La atom inserted into amorphous HfSiO4, Fermi level at the middle of the band gap; r2SCAN (remark: not checked against measurements; a learned potential made the glass); charge state with the lowest formation energy 3 e
Ga_Cd-doped wurtzite CdSe (P63mc, 2.78% of Cd sites, 4.9×10²⁰ cm⁻³), periodic impurity array (q = 0), undoped r2SCAN+rVV10 latt. params., w/o SOC; HSE06 on r²SCAN geometries (remark: this method missed its lab check); optical bandgap increase with EF raised rigidly in the undoped host bands to give the same electron count 1.262 eV; electron optical mass (pristine host, rigid-band model, same carrier concentration) 0.315 m_0; unscreened plasma energy of the undoped host in the rigid-band approximation at the same electron concentration 1.46 eV
non-polar orthorhombic (Pbcn) Hf0.5Zr0.5O2 with S on 6.25% of the anion sites, cell and ions relaxed to zero stress, single Hf16Zr16O60S4 SQS cell; HSE06 on r²SCAN+rVV10 geometries (remark: not checked against measurements); E − E_Pca2_1 -26.5 meV per formula unit
cubic BAs [F-43m], Cr on B's site, net spin 2 μB at charge +1 and 3 μB at charge 0; HISS + one-dimensional multiphonon theory with HSE06 coupling (remark: may be a broken-symmetry spin state; from an extrapolated curve; such values missed their lab check badly, and real capture can be far faster); hole capture cross-section σp at 300 K via direct multiphonon emission, defect charge q = 0 before capture 1.4e-14 cm²
aqueous protolytic equilibrium [Pt(C6H5N3)(H2O)3]²⁺ ⇄ [Pt(C6H5N3)(OH)(H2O)2]⁺ + H⁺, ligand, in any protonation state: benzotriazole; DLPNO-CCSD(T)/CBS//B3LYP-D4 plus ωB97M-V/SMD solvation with no outer waters and a literature proton hydration energy (remark: the same calculation in ωB97M-V/SMD missed its lab check; the method's mean absolute error on like measurements is 4.4 log units); acidity constant pK_a at 25 °C -2.2
w-aluminium nitride, oxygen–zirconium defect pair (O_N–Zr_Al), most favourable atomic arrangement for each defect charge; DD-r²SCAN (remark: not checked against measurements); relaxation volume in charge state -1 with the Fermi level at the valence band maximum 13.5 Å^3; trace of the relaxation volume tensor for q = -1, EF at the CBM 6.5 Å^3; strain derivative of the defect formation energy, dE_f/dε, for biaxial tension in the (001) plane, q = -1, EF at the VBM -381 meV/%; strain derivative of the defect formation energy for uniaxial stress along [100] (tensile strain positive), charge state -1, EF at the VBM, minimum over defect orientations -140 meV/%; formation energy change per unit tensile strain under [100] uniaxial stress, highest value over orientations, q = -1, EF at the valence band maximum -133 meV/%
Be atom inserted into amorphous Ru50Ta50, seeded in the largest open-volume sites and relaxed, site-averaged; r2SCAN (remark: this method missed its lab check; a learned potential made the glass; single hops understate the barrier to diffusion); smallest single-jump activation barrier 1.26 eV
shorted FeCAP made of (001)-oriented Pca21 HfO2 and (111)-oriented, carbon-terminated TiC electrodes, 8 cation planes thick, rock-salt TiC strained to fit the film, single domain, polarization counted from cubic fluorite, planes counted from the interface that the polarization points away from; r²SCAN+rVV10 (remark: not checked against measurements; an electrode reconstructed; an interface reacted); average Bader charge of the cations in cation plane 1 2.53 e; average Bader charge of the cations in cation plane 2 2.65 e; average Bader charge of the cations in cation plane 3 2.65 e; average Bader charge of the cations in cation plane 4 2.65 e; average Bader charge of the cations in cation plane 5 2.65 e; average Bader charge of the cations in cation plane 6 2.65 e
B2H6 adsorbed on hydroxylated m-HfO2(001), 7.6 bridging OH nm⁻², undissociated, 0.95 molecules/nm²; RPBE-D3//r²SCAN+rVV10 (remark: not checked against measurements; at best metastable, as a reacted form is lower in r2SCAN+rVV10); adsorbate binding energy Eb (more negative = stronger binding) -0.37 eV
adsorbate-free MgO(100), ordered monolayer of the carboxylic acid C9H18O2 (R-COOH → RCOO* + H*, R = octyl, H* on a surface anion), 3.79 molecules/nm², 1 per cell; optB88-vdW on rev-vdW-DF2 geometries (remark: this kind of calculation missed its lab check; such changes were mostly too negative); vacuum level shift ΔE_vac on coating, excluding band bending 0.89 eV
ordered In0.25Al0.75P [P-43m, cubic], boron on the phosphorus site (B_P), ordered phase of the alloy; HSE06; lowest thermodynamically stable charge state -2 e
reaction RhCp(CO)2* → Rh(CO)2* + (Cp)* on Rh(211) precovered with 11.2 H per nm², lateral cell area: 1.78 nm²; rev-vdW-DF2 (remark: this method missed its lab check on clean surfaces' barriers; only an estimate, as no saddle converged); transition-state energy relative to the gas-phase reactant -3.02 eV